Calculations on ordered Sr0.5Ca1.5Ge [Pmc2_1, No. 26] with r²SCAN yield a modulus of rigidity of 23.5 GPa, an elastic modulus of 58.2 GPa, a Poisson's ratio of 0.24, a volumetric mass density of 3.35 g/cm3, a bulk modulus (K) of 37.0 GPa and a universal anisotropy of 0.16. With r²SCAN, we obtain for Sr6TiIr2O12 [C2/m, No. 12] a formation energy of -2.58 eV atom⁻¹.